Computed values

Q: What does rev-vdW-DF2 give for CH3N(C)CH2CH2N(C)CH2 adsorbed on Al/Co-terminated CoAl(110)?
A: The d(C_ads–Co_surf), shortest is 1.83 Å, the d(C_ads–Al_surf), shortest is 2.23 Å, the longest intra-adsorbate C-N bond length is 1.48 Å and the length of the C–C bond in the adsorbed state is 1.54 Å.

Task: estimate the r²SCAN+rVV10 result for CF2/Co(0001), clean surface (molecular adsorption, coverage 1.19 nm⁻²) (remark: at best metastable, as a reacted form is lower in r2SCAN+rVV10).
Answer: length of the shortest adsorbate-to-surface C-Co bond 1.94 Å and largest-magnitude change in C-F bond length on adsorption (signed) 0.066 Å

Q: What does rev-vdW-DF2 give for CH3CO adspecies on the Si termination of CoSi2(111)?
A: The d(C_ads–Co_surf), shortest is 1.88 Å, the d(C_ads–Si_surf), shortest is 2.38 Å, the d(O_ads–Si_surf), shortest is 1.79 Å, the intra-adsorbate C–H bond length is 1.10 Å, the length of the C–C bond in the adsorbed state is 1.50 Å and the intra-adsorbate C–O bond length is 1.32 Å.

Q: What does rev-vdW-DF2 give for SiH3CH2CHCH2 on Co/Si-terminated CoSi(100) (remark: some starts fell apart, so it may be short-lived)?
A: The d(C_ads–Co_surf), shortest is 2.06 Å, the d(Si_ads–Co_surf), shortest is 2.35 Å, the shortest bond from adsorbate Si to surface Si is 2.79 Å, the d(H_ads–Co_surf), shortest is 1.50 Å, the longest C-C bond length in the adsorbate is 1.51 Å and the intra-adsorbate C–Si bond length is 1.94 Å.